Zr3Si3N8 [R3], Ge substituting for N (next to 3 Zr), 1 in 16 by GGA-PBEsol → net spin moment of the cell 0.969 μB, largest spin moment on one atom 0.096 μB